Formula & System & Method & Remark & Harm. freq. [1/cm] \\
\hline
hydroxylated (101) face of α-cristobalite SiO$_{2}$ with 4.9 OH nm⁻² present as single silanols & band of the O-H stretch of weakly hydrogen-bonded OH bonded to Si (one mode per cell) at the reacting site before the step O-HfCl3* + NH3 → O-HfCl2(NH2)* + HCl (earlier: HfCl4 binds at O-H and loses Cl as HCl), cell area 1.6 nm² & rev-vdW-DF2 & such values missed their lab check in r2SCAN+rVV10 & 3642 \\